{"formula": "the reaction Pt(cyclo[CCHCHCHCH])(CH3)3* → Pt(CH3)3* + cyclo[CCHCHCHCH]* on Si-terminated PtSi(011) (axes b < a < c)", "xc": "rev-vdW-DF2", "platinum-carbon distance in the activated complex (bond being broken) [Å]": 2.59, "magnitude of the imaginary vibrational wavenumber at the saddle point, slab kept rigid [cm^-1]": 158, "transition-state net Bader charge of the adsorbate [e]": -1.36, "zero-point energy correction to the forward activation energy [eV]": -0.02}